K2TeBr4 (space group I4/mmm); PBEsol+D3; Voigt–Reuss–Hill shear modulus 7.15 GPa; VRH-averaged elastic modulus E 18.23 GPa; single-crystal elastic constant C11 37.40 GPa; single-crystal elastic constant C12 9.37 GPa; single-crystal elastic constant C13 5.08 GPa; single-crystal elastic constant C33 17.16 GPa
RhPt6Au (space group P4/mmm); PBEsol; density of states N(E) averaged over approximately E_F ± 0.4 eV 1.463 states/eV per atom
PtAu3, slab cut parallel to the (11-20) plane, parent-cubic {110} orientation, thickness of about 7 Å, with replacement of the outermost gold by palladium; PBEsol+DMFT; calculated band gap E_g 0.00 eV
Ga7Al3 (space group C2/m), (110) surface, 7.7 Å film; r2SCAN; specific surface energy 0.54 J/m^2
Sn3Ge3Si2 (space group No. 6), point defect In_Sn (next to 3 Ge and 1 Sn), site fraction 1/12; PBEsol; density of states N(E) averaged over approximately E_F ± 0.4 eV 0.143 states/eV per atom
hexagonal Mn3Ge (space group No. 194), point defect Be_Ge, site fraction 1/6; PBEsol; density of states N(E) averaged over approximately E_F ± 0.4 eV 1.246 states/eV per atom; electron spin polarization in an energy window around E_F 39.50 %; total spin magnetic moment of the cell 22.23 μB; largest local magnetic moment (spin contribution) 1.579 μB
HgZn4Te5 (space group I-4m2); HSE06; calculated band gap E_g 1.53 eV
SrTa4O11 (space group P6322), Mn substituting for Ta (site 2 of 2), 1 in 8; TASK; calculated largest spacing between adjacent energy levels near the Fermi level 1.355 eV; calculated ε(lowest unoccupied) − ε(highest occupied) 0.150 eV
Pd2Ni (space group No. 139), (100) facet, film thickness 6.8 Å; HSE06 (remark: doubtful: it includes the strain energy of another functional's geometry); specific surface energy 1.44 J/m^2
MgScZr2 (space group No. 99), (110) facet, film thickness 8.9 Å; MVS; workfunction 3.57 eV
NiAs-type aluminum arsenide, point defect Hg_Al, site fraction 1/18; r2SCAN; lattice parameter a 3.772 Å; unit-cell edge length c 5.968 Å; average distance from the dopant site to its 6 nearest neighbors 2.759 Å; relative change in volume per atom 1.658 %
Pd4Au3Sn2 (space group C2/m), (010) surface, 8.3 Å film; r2SCAN; mean nearest-neighbour (NN) spacing 2.739 Å; distance between the top and bottom atomic planes of the slab 6.341 Å; min. internuclear distance 2.678 Å